crystal, symmetry, system, functional, remark, result
bare tungsten(110), -, "reaction HfCp2Cl2 → Hf(C5H5)2Cl* + Cl* (HfCp2Cl2 = dichlorobis(cyclopentadienyl)hafnium) at a full inhibitor layer of (dimethylamino)trimethylsilane (bound by SiMe3(NMe2) → SiC5H14N* + ½ H2; 2.0 per nm²), 1.48 nm² supercell", optB88-vdW//r²SCAN+rVV10, "not checked against measurements; a product has no bond to the surface, and might desorb; the inhibitors move aside, over an unknown barrier", ΔEr for forming the adsorbed products from the non-interacting reactants -0.23 eV
a shorted capacitor of wurtzite Al0.75Sc0.25N (0001) between Zr-ended ZrB2(0001) electrodes, -, "8 cation planes thick, ordered alloy with zigzag chains of the rarer cation, AlB2-type ZrB2 strained to fit the film, abrupt single-domain model", r²SCAN+rVV10, not checked against measurements, "perpendicular strain ε⊥ at the centre of the film, measured from bulk with the same in-plane lattice 0.8 %; avg. out-of-plane polar cation–anion offset (bulk) 0.55 Å"
the reaction SiHN(CH3)2* → N(CH3)2* + SiH* on Si-terminated tetragonal MoSi2(112), -, -, RPBE//rev-vdW-DF2, not checked against measurements; the surface itself rearranges, "energy change of the surface reaction, each species adsorbed on its own -0.21 eV"
c-BP, -, Mo-on-B substitution, r²SCAN with HSE06 band edges, such peaks were too low in GaN, "free-to-bound emission peak (radiative electron capture, initial q = +1) 0.98 eV"
hydroxylated wurtzite ZnO(0001) with 5.6×10¹⁴ cm⁻² bridging OH groups, -, "reaction OH* + CF3COOH → O2CCF3* + H2O (surface group's replacement), 1.08 nm² surface cell", r²SCAN+rVV10, the polar slab has an unscreened field; the product isn't quite the equation's, zero-point energy correction to the reaction energy from the separated reactants to the separated products -0.06 eV
pair of neutral Ni and Y atoms in vacuum, -, "lowest electronic state found, relative to the separated-atom limit", scalar-relativistic MP2, not checked against measurements, pair potential V(r) at r = 0.35 Å 4792.4 eV; pair potential V(r) at r = 0.4 Å 3341.0 eV; pair potential V(r) at r = 0.45 Å 2391.1 eV; pair potential V(r) at r = 0.5 Å 1742.0 eV; pair potential V(r) at r = 0.6 Å 983.1 eV; pair potential V(r) at r = 0.7 Å 538.6 eV
LuPtP, P-6m2, r2SCAN structure, HSE06, the lattice has imaginary phonons at 295 K in one or more functionals, average Fermi velocity 8.02 ×10⁵ m/s
NbH₃ on the Si-terminated (101̄2) surface of NbSi₂, -, -, optB88-vdW//rev-vdW-DF2, the same calculation in rev-vdW-DF2 missed its lab check; the surface itself rearranges, E_f relative to Nb(s) and H₂(g) -0.62 eV
"vacancy-compensated Sc-doped Pca2₁ HfO₂, Sc on 12.5% of cation sites and vacancies on 3.12% of O sites", -, "(111) layer strained biaxially by -2%, random alloy modelled by a single Hf₂₈Sc₄O₆₂ SQS, no domain walls, long axis as 1 and polarization direction as 3, fluorite taken as the nonpolar reference", PBEsol, not checked against measurements, "clamped-film piezoelectric coefficient d33,f along the film normal -3.56 pm/V"
gas-phase reaction cyclo[CH(SiI3)CHCHCHCH] → cyclo[CH(SiI2)CHCHCHCH] + I, -, -, PBE0-D3(BJ), not checked against measurements, molar enthalpy of reaction at 298 K 284.2 kJ mol⁻¹; reaction entropy at 298 K and 1 bar 149 J/(mol K)
elementary step SiH₃I* + * → SiH₂I* + H* on CoSi₂(111) with Si termination, -, -, RPBE//rev-vdW-DF2, not checked against measurements, "energy change of the surface reaction, each species adsorbed on its own -0.91 eV"
monoclinic HfO2, P21/c, "interstitial Ta, charge 0, spin 1/2, about C1 symmetry, nucleus: Hf with 7 O at 2.02 to 2.23 Å, 3.35 Å from the atom with the most spin", HSE06, "hardly checked against measurements for such a metal; the orbital term is left out, and may be large; the isotropic part lacks core polarization", smallest-magnitude principal value of the ¹⁷⁷Hf hyperfine tensor 7.68 MHz; ¹⁷⁷Hf A-tensor eigenvalue of intermediate magnitude 7.78 MHz; largest-magnitude principal value of the ¹⁷⁷Hf hyperfine tensor 8.34 MHz